a-HfO₂ slab with 6.7 surface OH per nm², reaction C3H3N2* + H* → imidazole at a full inhibitor layer of imidazole (bound by imidazole + OH* → C3H3N2* + H2O; 3.3 per nm²), cell footprint 1.19 nm²
functional: HSE06-D3(BJ)//r²SCAN+rVV10
remark: r2SCAN+rVV10 missed its lab check on layers' densities and losses; one patch of a glass that a learned potential made
E_a: 0.19 eV

bare Cu(111) slab, reaction Ru(PhEt)(Et-chd) → Ru(PhEt)* + Et-chd* (Ru(PhEt)(Et-chd) = (1-ethyl-1,4-cyclohexadiene)(ethylbenzene)ruthenium) at a full inhibitor layer of pyridine (bound by pyridine → C5H4N* + ½ H2; 4.7 per nm²), less one molecule per cell,, 10 Pa gas pressure, 1.48 nm² cell
functional: transition-state theory on rev-vdW-DF2//r²SCAN+rVV10
remark: not checked against measurements; a by-product's leaving isn't counted; a higher saddle may lie on the way; a spectator ligand has slipped on or left its metal; from a constrained structure, not a true saddle; the inhibitors move aside, over an unknown barrier; with estimated vibrations
log10 of the net turnover frequency in s⁻¹ at 150 °C, neglecting competing reactions: -32.7
log10 of the net turnover frequency in s⁻¹ at 250 °C, neglecting competing reactions: -26.3
log10 of the net turnover frequency in s⁻¹ at 350 °C, neglecting competing reactions: -22.0

wurtzite CoO(0001) with 5.7 bridging OH per nm² (a model of cobalt's native oxide), reaction Ru(tmm)(CO)3 → Ru(tmm)(CO)2* + CO (Ru(tmm)(CO)3 = tricarbonyl(trimethylenemethane)ruthenium) at a full inhibitor layer of 3-hexyne (bound by hexyne + H* → C6H11*; 2.8 per nm²), less one molecule per cell,, 1.40 nm² cell
functional: r²SCAN+rVV10
remark: an unconfirmed saddle
TS bond length of the reacting Ru–O pair: 2.39 angstrom
TS bond length of the reacting Ru–C pair: 2.71 angstrom

Si(100) (2×1) reconstructed surface with every dimer atom capped by one Cl, Si3H8 adsorbed, cell footprint 1.18 nm²
functional: r²SCAN+rVV10
minimum interatomic distance between Si of the adsorbed molecule and Cl of the substrate surface: 3.75 angstrom

bare TiN(100), reaction Mo(cht)(CO)3 → C10H7MoO3* + H* (by C-H scission, on the surface's metal atoms; Mo(cht)(CO)3 = tricarbonyl(cycloheptatriene)molybdenum) at a full inhibitor layer of trimethoxy(propyl)silane (bound by Si(nPr)(OMe)3 → SiC5H13O2* + CH3O*; 1.7 per nm²), 1.78 nm² cell, gas at 10 Pa
functional: transition-state theory on r²SCAN+rVV10
remark: not checked against measurements; an unconfirmed saddle; with estimated vibrations
activation energy for reaction out of the adsorbed state from the Arrhenius equation at 250 °C: 1.99 eV
log10 of the pre-exponential factor for the reaction from the adsorbed state in s⁻¹ at 250 °C: 13.1
decadic logarithm of the rate coefficient in s⁻¹ for reaction out of the adsorbed state at 250 °C: -6.1
base-10 logarithm of the reverse rate coefficient in s⁻¹ at 250 °C: 9.2
log10 of the reactive sticking probability at 250 °C: -15.7

a-SiO₂ slab with 4.1 surface OH per nm², (ethylcyclopentadienyl)(pyrrolyl)ruthenium adsorbed on a full inhibitor layer of (dimethylamino)trimethylsilane (bound by SiMe3(NMe2) + H* → SiC3H9* + C2H7N; 2.8 per nm²), cell footprint 1.45 nm²
functional: r²SCAN+rVV10
remark: one patch of a glass that a learned potential made; the slab has a lower form
nearest molecule-to-inhibitor H-H distance: 2.14 angstrom
vertical position of the precursor's Ru atom relative to the topmost non-hydrogen atom of the unperturbed layer, positive above: 1.4 angstrom
Bader charge of the adsorbate: 0.00 e

bare Ru(0001) slab, HfCl4 adsorbed on a full inhibitor layer of benzenethiol (bound by PhSH → C6H5S* + ½ H2; 1.9 per nm²), less one molecule per cell,, cell footprint 1.57 nm²
functional: r²SCAN+rVV10
remark: not checked against measurements
molecular adsorption energy (negative if bound): -2.97 eV

bare W(110) slab, reaction Zr(NMe2)4 → Zr(NMe2)3* + NMe2* (Zr(NMe2)4 = tetrakis(dimethylamido)zirconium) at a full inhibitor layer of aniline (bound by aniline → C6H6N* + ½ H2; 2.7 per nm²), cell footprint 1.48 nm²
functional: r²SCAN+rVV10
remark: an unconfirmed saddle
partial charge of the reacting Zr atom at the transition state from Bader analysis: 2.34 e
partial charge of the reacting N atom at the transition state from Bader analysis: -1.17 e

a-Si₃N₄ with 4.3 NH₂/nm² and 4.3 NH/nm², H2O adsorbed on a full inhibitor layer of 1,2,4-triazole (bound by triazole + NH2* → C2H2N3* + NH3; 3.4 per nm²), cell footprint 1.16 nm²
functional: transition-state theory on ωB97M-V//r²SCAN+rVV10
remark: r2SCAN+rVV10 missed its lab check on layers' densities and losses; one patch of a glass that a learned potential made; the slab has a lower form
Arrhenius parameter E_a of molecular desorption at 250 °C: 0.69 eV
base-10 logarithm of the rate constant for desorption of the intact molecule in s⁻¹ at 150 °C: 8.4
base-10 logarithm of the rate constant for desorption of the intact molecule in s⁻¹ at 250 °C: 10.0
base-10 logarithm of the rate constant for desorption of the intact molecule in s⁻¹ at 350 °C: 11.0
base-10 logarithm of the rate constant for desorption of the intact molecule in s⁻¹ at 450 °C: 11.8

bare TaN(100) (cubic, distorted), butanal adsorbed, 10 Pa gas pressure, 1.54 nm² cell
functional: transition-state theory on r²SCAN+rVV10
remark: not checked against measurements; a bond of the adsorbed molecule is much longer than in the gas; its electronic state is in doubt; the ideal slab's distortion is peculiar to this cell
log10 of the equilibrium fractional coverage of the molecular (non-dissociated) precursor state at 250 °C, ignoring its reactions: 0.0

amorphous MoO3 with 4.1 OH per nm² (a model of molybdenum's native oxide), carrying the product of Ru(dmbd)(CO)3 → Ru(dmbd)(CO)2* + CO, reaction Ru(dmbd)(CO)2* + H2 → RuH(CO)2(dmbd·H)*, cell footprint 1.46 nm²
functional: rev-vdW-DF2//r²SCAN+rVV10
remark: not checked against measurements; from a constrained structure, not a true saddle; its electronic state is in doubt; one patch of a glass that a learned potential made; the precursor's own reaction is doubtful
activation barrier from the adsorbed state: 0.67 eV
ΔE_TS (vs. separated reactants): 0.83 eV